Calculated properties

| compound | case | functional | remark | result |
|---|---|---|---|---|
| gas-phase dissociative electron attachment e⁻ + TiCl3(hfac) → TiCl2(hfac)⁻ + Cl | hfac: hexafluoroacetylacetonato | PBE0-D3(BJ)//ωB97X-D3(BJ) | not checked against measurements | 0 K thermochemical limit for the reaction -0.08 eV |
| Al/Cu-terminated θ-CuAl$_{2}$(101) with adsorbed cyclo[CCHCH$_{2}$CH$_{2}$CHCHCHCH] | - | rev-vdW-DF2 | - | closest C(ads)–Al(surf) contact 2.02 Å; closest C(ads)–Cu(surf) contact 2.15 Å; r$_{max}$(C–C), adsorbate-internal bonds 1.54 Å |